Calculated properties

Q: What does SCAN give for Ga-site Zn (next to 1 N) in Ga₃AlNP₃ in P3m1, no. 156 (1 in 12) (remark: doubtful: the moment doesn't fit the electron count, so bands are partly filled on this k-mesh)?
A: The computed E_LUMO − E_HOMO is 0.000 eV.

Task: estimate the r2SCAN+D3(BJ) result for In-site Sn (site 4 of 8) in In₄TeSe₂S in Pm, no. 6 (1 in 16).
Answer: substitution energy 1.5 eV